DFT results

CrYB4 (space group Pbam), temperature: 300, mass of: B, mass: 70.0 / Boltzmann equation in r2SCAN, with B's mass set to 70 (remark: without scattering by electrons or spins) / κL along b at 300 K (r2SCAN, phonon BTE, modified mass for one element) 20.74 W m-1 K-1 / r²SCAN Boltzmann transport lattice thermal conductivity κ_lat along c at 300 K with an artificial mass for one element 20.12 W m-1 K-1
PbBe2SiAs4 (space group I-4), temperature: 300, mass of: Pb, mass: 118.7 / Boltzmann equation in r2SCAN, with Pb's mass set to 118.7 (remark: without scattering by electrons) / κL along b at 300 K (r2SCAN, phonon BTE, modified mass for one element) 28.54 W m-1 K-1 / r²SCAN Boltzmann transport lattice thermal conductivity κ_lat along c at 300 K with an artificial mass for one element 22.98 W m-1 K-1
Mn2In2O7 (space group Fd-3m), temperature: 300, mass of: In, mass: 175.0 / Boltzmann equation in r2SCAN, with In's mass set to 175 (remark: without scattering by spins) / κL along b at 300 K (r2SCAN, phonon BTE, modified mass for one element) 2.85 W m-1 K-1 / r²SCAN Boltzmann transport lattice thermal conductivity κ_lat along c at 300 K with an artificial mass for one element 2.85 W m-1 K-1
MoTiN2 (space group P63/mmc), temperature: 300, mass of: N, mass: 48.0 / Boltzmann equation in r2SCAN, with N's mass set to 48 (remark: without scattering by electrons; metallic, and in good metals electrons carry most of the heat; the lattice part leaves out scattering by electrons, so may be too high) / κL along b at 300 K (r2SCAN, phonon BTE, modified mass for one element) 61.34 W m-1 K-1 / r²SCAN Boltzmann transport lattice thermal conductivity κ_lat along c at 300 K with an artificial mass for one element 28.69 W m-1 K-1
SrCrReO6 (space group P312), temperature: 300, mass of: Re, mass: 52.0 / Boltzmann equation in r2SCAN, with Re's mass set to 52 (remark: without scattering by spins) / κL along b at 300 K (r2SCAN, phonon BTE, modified mass for one element) 5.85 W m-1 K-1 / r²SCAN Boltzmann transport lattice thermal conductivity κ_lat along c at 300 K with an artificial mass for one element 3.49 W m-1 K-1
PrGeH (space group Cmcm), temperature: 300, mass of: H, mass: 16.0 / Boltzmann equation in r2SCAN, with H's mass set to 16 (remark: without scattering by electrons; metallic, and in good metals electrons carry most of the heat; the lattice part leaves out scattering by electrons, so may be too high) / κL along b at 300 K (r2SCAN, phonon BTE, modified mass for one element) 5.62 W m-1 K-1 / r²SCAN Boltzmann transport lattice thermal conductivity κ_lat along c at 300 K with an artificial mass for one element 10.98 W m-1 K-1
AlBa2LiGe2 (space group Ibam), temperature: 300, mass of: Ba, mass: 39.1 / Boltzmann equation in r2SCAN+rVV10, with Ba's mass set to 39.1 (remark: without scattering by electrons; metallic, and in good metals electrons carry most of the heat; the lattice part leaves out scattering by electrons, so may be too high) / κL along b at 300 K (r2SCAN, phonon BTE, modified mass for one element) 2.01 W m-1 K-1 / r²SCAN Boltzmann transport lattice thermal conductivity κ_lat along c at 300 K with an artificial mass for one element 4.58 W m-1 K-1
IrY6O12 (space group R-3), temperature: 300, mass of: Y, mass: 227.0 / Boltzmann equation in r2SCAN, with Y's mass set to 227 (remark: without scattering by spins) / κL along b at 300 K (r2SCAN, phonon BTE, modified mass for one element) 4.21 W m-1 K-1 / r²SCAN Boltzmann transport lattice thermal conductivity κ_lat along c at 300 K with an artificial mass for one element 5.12 W m-1 K-1
Nb3SiN (space group Cmcm), temperature: 300, grain: 20, mass of: N, mass: 92.9 / Boltzmann equation in r2SCAN, with N's mass set to 92.9 (remark: without scattering by electrons; metallic, and in good metals electrons carry most of the heat; the lattice part leaves out scattering by electrons, so may be too high) / κL along b at 300 K (r2SCAN, phonon BTE, modified mass for one element) 10.31 W m-1 K-1 / r²SCAN Boltzmann transport lattice thermal conductivity κ_lat along c at 300 K with an artificial mass for one element 15.24 W m-1 K-1 / mean phonon thermal conductivity κph for 20 nm grains at 300 K from the Boltzmann transport equation with r2SCAN force constants and an altered mass for one atomic species 5.04 W m-1 K-1
delafossite RhPdO2, temperature: 300, mass of: O, mass: 48.0 / Boltzmann equation in r2SCAN, with O's mass set to 48 (remark: without scattering by electrons; metallic, and in good metals electrons carry most of the heat; the lattice part leaves out scattering by electrons, so may be too high) / κL along b at 300 K (r2SCAN, phonon BTE, modified mass for one element) 45.57 W m-1 K-1 / r²SCAN Boltzmann transport lattice thermal conductivity κ_lat along c at 300 K with an artificial mass for one element 52.94 W m-1 K-1
Ga4MnZnS8 (space group P-4), temperature: 300, mass of: Ga, mass: 27.0 / Boltzmann equation in r2SCAN+rVV10, with Ga's mass set to 27 (remark: without scattering by spins) / κL along b at 300 K (r2SCAN, phonon BTE, modified mass for one element) 10.07 W m-1 K-1 / r²SCAN Boltzmann transport lattice thermal conductivity κ_lat along c at 300 K with an artificial mass for one element 11.35 W m-1 K-1
SnFe2S4 (space group Pnma), temperature: 300, grain: 50, mass of: Sn, mass: 28.1 / Boltzmann equation in r2SCAN, with Sn's mass set to 28.1 (remark: without scattering by spins) / κL along b at 300 K (r2SCAN, phonon BTE, modified mass for one element) 0.97 W m-1 K-1 / r²SCAN Boltzmann transport lattice thermal conductivity κ_lat along c at 300 K with an artificial mass for one element 1.16 W m-1 K-1 / mean phonon thermal conductivity κph for 50 nm grains at 300 K from the Boltzmann transport equation with r2SCAN force constants and an altered mass for one atomic species 0.84 W m-1 K-1
CrY3O6 (space group R-3), temperature: 300, grain: 20, mass of: Cr, mass: 101.1 / Boltzmann equation in r2SCAN, with Cr's mass set to 101.1 (remark: without scattering by spins) / κL along b at 300 K (r2SCAN, phonon BTE, modified mass for one element) 14.76 W m-1 K-1 / r²SCAN Boltzmann transport lattice thermal conductivity κ_lat along c at 300 K with an artificial mass for one element 12.05 W m-1 K-1 / mean phonon thermal conductivity κph for 20 nm grains at 300 K from the Boltzmann transport equation with r2SCAN force constants and an altered mass for one atomic species 3.90 W m-1 K-1
Tb2C2Te (space group C2/c), temperature: 300, grain: 20, mass of: Tb, mass: 138.9 / Boltzmann equation in r2SCAN, with Tb's mass set to 138.9 (remark: without scattering by electrons; metallic, and in good metals electrons carry most of the heat; the lattice part leaves out scattering by electrons, so may be too high) / κL along b at 300 K (r2SCAN, phonon BTE, modified mass for one element) 1.98 W m-1 K-1 / r²SCAN Boltzmann transport lattice thermal conductivity κ_lat along c at 300 K with an artificial mass for one element 2.38 W m-1 K-1 / mean phonon thermal conductivity κph for 20 nm grains at 300 K from the Boltzmann transport equation with r2SCAN force constants and an altered mass for one atomic species 1.49 W m-1 K-1
IrSc6O12 (space group R-3), temperature: 300, mass of: Ir, mass: 45.0 / Boltzmann equation in r2SCAN, with Ir's mass set to 45 (remark: without scattering by spins) / κL along b at 300 K (r2SCAN, phonon BTE, modified mass for one element) 5.95 W m-1 K-1 / r²SCAN Boltzmann transport lattice thermal conductivity κ_lat along c at 300 K with an artificial mass for one element 8.20 W m-1 K-1
Sc2SiS (space group I41/amd), temperature: 300, grain: 20, mass of: Si, mass: 128.0 / Boltzmann equation in r2SCAN+rVV10, with Si's mass set to 128 (remark: without scattering by electrons; metallic, and in good metals electrons carry most of the heat; the lattice part leaves out scattering by electrons, so may be too high) / κL along b at 300 K (r2SCAN, phonon BTE, modified mass for one element) 25.63 W m-1 K-1 / r²SCAN Boltzmann transport lattice thermal conductivity κ_lat along c at 300 K with an artificial mass for one element 11.97 W m-1 K-1 / mean phonon thermal conductivity κph for 20 nm grains at 300 K from the Boltzmann transport equation with r2SCAN force constants and an altered mass for one atomic species 5.77 W m-1 K-1
CrAlMgO4 spinel (space group Imma), temperature: 300, mass of: Mg, mass: 58.9 / Boltzmann equation in r2SCAN, with Mg's mass set to 58.9 (remark: without scattering by spins) / κL along b at 300 K (r2SCAN, phonon BTE, modified mass for one element) 39.65 W m-1 K-1 / r²SCAN Boltzmann transport lattice thermal conductivity κ_lat along c at 300 K with an artificial mass for one element 39.31 W m-1 K-1
Ta4Ba3O12 (space group Im-3m), temperature: 300, mass of: Ta, mass: 92.9 / Boltzmann equation in r2SCAN, with Ta's mass set to 92.9 (remark: without scattering by electrons; metallic, and in good metals electrons carry most of the heat; the lattice part leaves out scattering by electrons, so may be too high) / κL along b at 300 K (r2SCAN, phonon BTE, modified mass for one element) 12.12 W m-1 K-1 / r²SCAN Boltzmann transport lattice thermal conductivity κ_lat along c at 300 K with an artificial mass for one element 12.12 W m-1 K-1
IrLa6O12 (space group R-3), temperature: 300, mass of: La, mass: 45.0 / Boltzmann equation in r2SCAN, with La's mass set to 45 (remark: without scattering by spins) / κL along b at 300 K (r2SCAN, phonon BTE, modified mass for one element) 4.02 W m-1 K-1 / r²SCAN Boltzmann transport lattice thermal conductivity κ_lat along c at 300 K with an artificial mass for one element 4.84 W m-1 K-1
Y2GaS (space group Cmcm), temperature: 300, mass of: Ga, mass: 27.0 / Boltzmann equation in r2SCAN, with Ga's mass set to 27 (remark: without scattering by electrons; metallic, and in good metals electrons carry most of the heat; the lattice part leaves out scattering by electrons, so may be too high) / κL along b at 300 K (r2SCAN, phonon BTE, modified mass for one element) 8.98 W m-1 K-1 / r²SCAN Boltzmann transport lattice thermal conductivity κ_lat along c at 300 K with an artificial mass for one element 13.58 W m-1 K-1
In2HgGeAs4 (space group I-42m), temperature: 300, mass of: Hg, mass: 112.4 / Boltzmann equation in r2SCAN+rVV10, with Hg's mass set to 112.4 (remark: without scattering by electrons; metallic, and in good metals electrons carry most of the heat; the lattice part leaves out scattering by electrons, so may be too high) / κL along b at 300 K (r2SCAN, phonon BTE, modified mass for one element) 4.48 W m-1 K-1 / r²SCAN Boltzmann transport lattice thermal conductivity κ_lat along c at 300 K with an artificial mass for one element 4.65 W m-1 K-1
NiTeO4 (space group P2/c), temperature: 300, mass of: Te, mass: 183.8 / Boltzmann equation in r2SCAN, with Te's mass set to 183.8 (remark: without scattering by spins) / κL along b at 300 K (r2SCAN, phonon BTE, modified mass for one element) 11.49 W m-1 K-1 / r²SCAN Boltzmann transport lattice thermal conductivity κ_lat along c at 300 K with an artificial mass for one element 16.11 W m-1 K-1
W2N (ditungsten nitride) (space group P63/mmc), temperature: 300, grain: 20, mass of: N, mass: 56.0 / Boltzmann equation in r2SCAN+rVV10, with N's mass set to 56 (remark: without scattering by electrons; metallic, and in good metals electrons carry most of the heat; the lattice part leaves out scattering by electrons, so may be too high) / κL along b at 300 K (r2SCAN, phonon BTE, modified mass for one element) 59.28 W m-1 K-1 / r²SCAN Boltzmann transport lattice thermal conductivity κ_lat along c at 300 K with an artificial mass for one element 31.27 W m-1 K-1 / mean phonon thermal conductivity κph for 20 nm grains at 300 K from the Boltzmann transport equation with r2SCAN force constants and an altered mass for one atomic species 12.33 W m-1 K-1
Ga2Sc2La2O (space group I4/mmm), temperature: 300, mass of: La, mass: 87.6 / Boltzmann equation in r2SCAN, with La's mass set to 87.6 (remark: without scattering by electrons; metallic, and in good metals electrons carry most of the heat; the lattice part leaves out scattering by electrons, so may be too high) / κL along b at 300 K (r2SCAN, phonon BTE, modified mass for one element) 10.58 W m-1 K-1 / r²SCAN Boltzmann transport lattice thermal conductivity κ_lat along c at 300 K with an artificial mass for one element 2.96 W m-1 K-1
β-gold monoselenide, temperature: 300, mass of: Se, mass: 197.0 / Boltzmann equation in r2SCAN+rVV10, with Se's mass set to 197 (remark: without scattering by electrons) / κL along b at 300 K (r2SCAN, phonon BTE, modified mass for one element) 9.93 W m-1 K-1 / r²SCAN Boltzmann transport lattice thermal conductivity κ_lat along c at 300 K with an artificial mass for one element 4.44 W m-1 K-1
PbBe2GeSb4 (space group I-4), temperature: 300, mass of: Pb, mass: 118.7 / Boltzmann equation in r2SCAN, with Pb's mass set to 118.7 (remark: without scattering by electrons; metallic, and in good metals electrons carry most of the heat; the lattice part leaves out scattering by electrons, so may be too high) / κL along b at 300 K (r2SCAN, phonon BTE, modified mass for one element) 18.02 W m-1 K-1 / r²SCAN Boltzmann transport lattice thermal conductivity κ_lat along c at 300 K with an artificial mass for one element 14.60 W m-1 K-1
Cu2TeS (space group P-4m2), temperature: 300, mass of: Te, mass: 32.1 / Boltzmann equation in r2SCAN+rVV10, with Te's mass set to 32.1 (remark: without scattering by electrons; metallic, and in good metals electrons carry most of the heat; the lattice part leaves out scattering by electrons, so may be too high) / κL along b at 300 K (r2SCAN, phonon BTE, modified mass for one element) 6.29 W m-1 K-1 / r²SCAN Boltzmann transport lattice thermal conductivity κ_lat along c at 300 K with an artificial mass for one element 7.91 W m-1 K-1
BiGa2As (space group I-42d), temperature: 300, mass of: Bi, mass: 121.8 / Boltzmann equation in r2SCAN+rVV10, with Bi's mass set to 121.8 (remark: without scattering by electrons) / κL along b at 300 K (r2SCAN, phonon BTE, modified mass for one element) 14.41 W m-1 K-1 / r²SCAN Boltzmann transport lattice thermal conductivity κ_lat along c at 300 K with an artificial mass for one element 13.22 W m-1 K-1
MgMnTe2 (space group P-4m2), temperature: 300, mass of: Mg, mass: 112.4 / Boltzmann equation in r2SCAN, with Mg's mass set to 112.4 (remark: without scattering by spins) / κL along b at 300 K (r2SCAN, phonon BTE, modified mass for one element) 7.71 W m-1 K-1 / r²SCAN Boltzmann transport lattice thermal conductivity κ_lat along c at 300 K with an artificial mass for one element 8.05 W m-1 K-1
Ho2C2Te (space group C2/c), temperature: 300, mass of: Ho, mass: 232.0 / Boltzmann equation in r2SCAN, with Ho's mass set to 232 (remark: without scattering by electrons; metallic, and in good metals electrons carry most of the heat; the lattice part leaves out scattering by electrons, so may be too high) / κL along b at 300 K (r2SCAN, phonon BTE, modified mass for one element) 1.52 W m-1 K-1 / r²SCAN Boltzmann transport lattice thermal conductivity κ_lat along c at 300 K with an artificial mass for one element 1.90 W m-1 K-1
orthorhombic yttrium orthochromite, temperature: 300, mass of: Cr, mass: 27.0 / Boltzmann equation in r2SCAN, with Cr's mass set to 27 (remark: without scattering by spins) / κL along b at 300 K (r2SCAN, phonon BTE, modified mass for one element) 10.11 W m-1 K-1 / r²SCAN Boltzmann transport lattice thermal conductivity κ_lat along c at 300 K with an artificial mass for one element 9.91 W m-1 K-1
stannite-type HgCu2GeTe4, temperature: 300, mass of: Hg, mass: 65.0 / Boltzmann equation in r2SCAN, with Hg's mass set to 65 (remark: without scattering by electrons) / κL along b at 300 K (r2SCAN, phonon BTE, modified mass for one element) 4.86 W m-1 K-1 / r²SCAN Boltzmann transport lattice thermal conductivity κ_lat along c at 300 K with an artificial mass for one element 3.87 W m-1 K-1